First-principles data

α-Al₂O₃ (0001) surface after substituting 2 F for O at 0.7 per square nanometre, starting from the bare surface, recoil ejection of F from the surface, momentum imparted along the outward normal to F lying 2.33 Å below the uppermost atom and held to the surface by 3 F-Al bonds, 1.37 nm² surface cell at 0 K / r²SCAN molecular dynamics (remark: not checked against measurements) / estimated kinetic energy remaining in the outward motion of F once free of the surface, given a recoil of 14.97 eV 0.30 eV
bare WC(0001), ending in W, ordered monolayer of the carboxylic acid C7H6O2 (R-COOH → RCOO* + ½ H2, R = phenyl) / optB88-vdW on rev-vdW-DF2 geometries (remark: not checked against measurements; a small difference, which magnifies errors; at one density or more, a carboxylate has bent over, and binds through its carbon too; at one density or more, a ring has leant over, and binds through its carbons) / grafting energy per additional molecule between grafting densities of 3.42 and 3.90 nm⁻² (negative = favourable) -6.8 eV / grafting energy per additional molecule between grafting densities of 3.90 and 4.55 nm⁻² (negative = favourable) -1.2 eV
amorphous InGaO_x (In/Ga = 1/1), O atom (neighbours In at 2.05 Å (which has 4 O), In at 2.19 Å (5 O), In at 2.22 Å (6 O)), pristine structure from quench run 6, 1 eV line broadening, absolute energy scale set by the measured peak of ZnO / r²SCAN with half a core hole (remark: not checked against measurements; a learned potential made the glass) / O K-edge absorption cross section at the 1st of 4 peaks 0.95 Mb / maximum cross-section σ_max of O K-edge absorption peak 2 of 4 0.91 Mb / O K-edge XAS peak height (absolute cross section, 3rd of 4 peaks) 1.03 Mb / peak absorption cross section σ_peak at the oxygen K edge (4th peak out of 4) 0.44 Mb
isolated Au atom on the clean (10-10) surface of wurtzite-phase ZnO / HSE06//r²SCAN+rVV10 (remark: the same calculation in r2SCAN+rVV10 missed its lab check on barriers) / lowest-barrier direction's hop activation energy 0.377 eV / hopping diffusion barrier E_hop along the next-easiest direction after the easiest 0.467 eV
amorphous InZnO_x (In/Zn = 5/1), O atom (bonded to 3 In and 1 Zn; 3.06 Å from the defect) at interstitial H (charge -1; as H on metal; nearest metals In at 1.8 Å, In at 2.1 Å, In at 2.8 Å, In at 3.1 Å and In at 3.2 Å) / HSE06 on r²SCAN geometries (remark: such values missed their lab check; a learned potential made the glass; usually not the lowest form at this charge) / ¹⁷O NMR quadrupolar coupling parameter C_Q 2.38 MHz
V_Si near the Si₄O₅N₂/Si(001) interface, distance from interface 1 into the Si: 3.4 Å / TASK (remark: one site in one model; a nearby site is lower; a lower state of another sort isn't counted; a broken-symmetry spin state; the same calculation in HSE06 missed its lab check) / defect level (0/-1) above EV of silicon 0.54 eV
germanium, Cd at a substitutional site, lowest-energy configuration for each charge state / r2SCAN meta-GGA / ε(1−/2−) − Ev 0.16 eV / linear pressure coefficient of ε(-1/-2) − E_VBM 9 meV/GPa / pressure dependence of the (-1/-2) level depth below EC, d(EC − ET)/dP 38 meV/GPa; vs measured: Ge (Fd-3m): defect level above the valence band 0.16 eV (for Cd, double acceptor, second level)
gallium phosphide, H interstitial neighboring Ga-site Si, charge 0, C3v symmetry, local vibrational mode: the 4th highest of 4, mostly of atoms other than the defect's H and Si, in a phonon gap / r2SCAN meta-GGA / fraction of the mode's kinetic energy on a P atom 2.62 Å from the defect's Si atom 0.64 / mode kinetic energy fraction on the top contributor of 3 nearby Ga atoms 0.08 / modal KE fraction (nearby Ga, 2nd highest value of 3) 0.08 / fraction of the mode's kinetic energy on a nearby Ga atom (3rd largest contribution among 3 such atoms) 0.08